First-principles data

Within r2SCAN, corundum-type titanium(III) oxide [R$\bar{3}$c] (wavelength: 1000, thickness: 10) is found to have a reflectance at 1000 nm of 60 %, a −ε$_{1}$/ε$_{2}$ at 1000 nm of 0.33, a CIE L* of 82, a red–green coordinate a* of -13, a b* (yellowness/blueness) of 21 and a CIELAB chroma C*$_{ab}$ of 24.